{"compound": "sphalerite (zinc sulfide)", "system": "Pb substitutional on Zn", "method": "DFT-r2SCAN", "N_unpaired (q = +2)": 0.0, "N_unpaired (q = +1)": 1, "N_unpaired (q = 0)": 0.0, "m_loc(Pb), q = +1, PAW-sphere projection [μ_B]": 0.13}
{"compound": "Al2SbAs", "space_group": "P-4m2", "system": "Ba substitutional on Al, ordered alloy", "method": "r²SCAN+rVV10", "N_unpaired (q = +1)": 0.0, "N_unpaired (q = 0)": 1, "N_unpaired (q = -1)": 0.0, "m_loc(Ba), q = 0, PAW-sphere projection [μ_B]": 0.03}
{"compound": "YAl3N4", "space_group": "Cm", "system": "Be substitutional on Y, ordered alloy", "method": "DFT-r2SCAN", "N_unpaired (q = +1)": 0.0, "N_unpaired (q = 0)": 1, "N_unpaired (q = -1)": 0.0, "m_loc(Be), q = 0, PAW-sphere projection [μ_B]": -0.01}
{"compound": "InAl3P4", "space_group": "P-43m", "system": "interstitial Co atom, ordered alloy", "method": "DFT-r2SCAN", "remark": "a lower state may be missing", "N_unpaired (q = +2)": 3, "N_unpaired (q = +1)": 2, "N_unpaired (q = 0)": 1, "N_unpaired (q = -1)": 0.0, "m_loc(Co), q = +2, PAW-sphere projection [μ_B]": 2.14, "m_loc(Co), q = +1, PAW-sphere projection [μ_B]": 1.71}
{"compound": "cubic boron arsenide", "space_group": "F-43m", "system": "Ag substitutional on B", "method": "DFT-r2SCAN", "remark": "the spin is unsure", "N_unpaired (q = +1)": 1, "N_unpaired (q = 0)": 0.0, "N_unpaired (q = -1)": 1, "N_unpaired (q = -2)": 0.0, "m_loc(Ag), q = -1, PAW-sphere projection [μ_B]": 0.15}
{"compound": "α-Ga2O3", "space_group": "R-3c", "system": "Ca on Ga's site", "method": "DFT-r2SCAN", "N_unpaired (q = +1)": 0.0, "N_unpaired (q = 0)": 1, "N_unpaired (q = -1)": 0.0}
{"compound": "HfZrO4", "space_group": "P-1", "system": "Ag on Hf's site, an ordered alloy", "method": "DFT-r2SCAN", "remark": "the spin is unsure", "N_unpaired (q = +1)": 0.0, "N_unpaired (q = -1)": 0.0, "N_unpaired (q = -2)": 1, "N_unpaired (q = -3)": 0.0, "m_loc(Ag), q = -2, PAW-sphere projection [μ_B]": 0.47}
{"compound": "cubic SrTiO3", "space_group": "Pm-3m", "system": "Ce on Sr's site", "method": "DFT-r2SCAN", "N_unpaired (q = +2)": 0.0, "N_unpaired (q = +1)": 1, "m_loc(Ce), q = +1, PAW-sphere projection [μ_B]": 0.92}